Simulation summary

r²SCAN gives Hf3O (space group R-3c) a density of states at the Fermi level of 0.234 states/eV per atom.

GGA-PBE predicts that ZrSiGe2 (space group P3m1) has a density of states at the Fermi level of 0.263 states/eV per atom and a mean Fermi velocity of 1.987 10⁵ m/s.

GGA-PBEsol predicts that GaInNAs (space group P3m1) (uniaxial [1-100] strain of +3.6%, laterally clamped) has a density of states at the Fermi level of 0.355 states/eV per atom, an energy relative to the unstrained cell of 5.878 meV/atom and a uniaxial stress, positive in tension of 2.513 GPa.

GGA-PBE predicts that ReSnTe4 (space group P-6m2) (at p = 3 GPa) (remark: doubtful) has a density of states at the Fermi level of 0.708 states/eV per atom.

r²SCAN gives Al4Mg3 (space group C2/m) (ε_biax = +1% in the (001) plane) a density of states at the Fermi level of 0.359 states/eV per atom.

GGA-PBEsol predicts that VLiSe2 (space group R-3m) (at p = 4 GPa) has a density of states at the Fermi level of 1.344 states/eV per atom, a mean Fermi velocity of 0.910 10⁵ m/s, a spin polarisation near the Fermi level of 98.99 % and a largest spin moment on one atom of 1.810 μB.

optB88-vdW predicts that WC-type niobium nitride (space group P-6m2) has a density of states at the Fermi level of 0.112 states/eV per atom.

GGA-PBE gives SnNbS2Se2 (space group P-6m2) (at p = 6 GPa) a density of states at the Fermi level of 0.425 states/eV per atom.

WC gives RuWO5 (space group Amm2) (+1.5% biaxial strain in the (100) plane, other dimensions held) a density of states at the Fermi level of 0.230 states/eV per atom.

vdW-DF-cx predicts that CuNiV (space group Imm2) (ε_[001] = +3%, uniaxial) has a density of states at the Fermi level of 0.677 states/eV per atom and a mean Fermi velocity of 3.403 10⁵ m/s.

r²SCAN gives MoFe (space group Pm-3m) a density of states at the Fermi level of 0.772 states/eV per atom, a mean Fermi velocity of 4.241 10⁵ m/s, a spin polarisation near the Fermi level of 15.17 %, a shear modulus (Hill average) of 73.08 GPa, a Young's modulus (Hill average) of 195.4 GPa and an elastic constant C11 of 260.4 GPa.

r²SCAN predicts that SnPb2Hg (space group Cm) (at p = 6 GPa) has a density of states at the Fermi level of 0.448 states/eV per atom and a mean Fermi velocity of 11.24 10⁵ m/s.